DFT (PBEsol) predicts that the (100) face of Al2As2GaP (Imm2, #44) (5.9 Å film) has an ionization energy of 5.33 eV.
rev-vdW-DF2 gives a free-standing 2D crystal of BiSbTe3 (R3m, #160) (3 layers) (remark: doubtful) a conduction band minimum below the vacuum level of 4.67 eV.
MACE-MPA-0 (machine-learned potential) predicts that the (001) face of C49 hafnium digermanide (7.5 Å film) has a surface energy γ of 1.37 J m-2.
DFT (PBE) gives Co2FeIn2NiZr4 (Amm2, #38) a theoretical E_gap of 0.00 eV.
r2SCAN meta-GGA predicts that a neutral Ta vacancy (next to 8 W) in Ta2W (P4/mmm) (24-atom cell, W-rich) has an E_f of 5.17 eV.
DFT (PBEsol) predicts that the (110) face of niobium tungsten silicide (NbW2Si6) (C2/m, #12) (8.6 Å film) has a work function φ of 4.80 eV.
PET-OMAD-S (machine-learned potential) predicts that neutral interstitial H in ordered Hf0.125Zr0.875N (C2/m, #12) (32-atom cell, from the pure elements) has an E_f of 1.22 eV.
LAK predicts that the (11-20) face of Al3AsNP (P3m1, #156) (7.3 Å film) has a conduction band minimum below the vacuum level of 3.64 eV.
DFT (PBEsol) predicts that the Ta-Ru compound TaRu3 (Pm-3m, #221) has a DOS within ~0.4 eV of EF of 1.085 states/eV per atom.
DFT (PBE) predicts that a Cl substitutional on I in double perovskite AgBa2IO6 (1 in 4) (remark: doubtful: it includes the strain energy of another functional's geometry) has a ΔE_sub of 3.54 eV.
r2SCAN meta-GGA gives niobium iron cobalt silicide (Nb8FeCoSi2) (P422, #89) a theoretical E_gap of 0.00 eV.
PBE+D3(BJ) gives As substituting for S in TaMoS2Te2 (P-6m2) (1 in 8) a DOS within ~0.4 eV of EF of 0.506 states/eV per atom.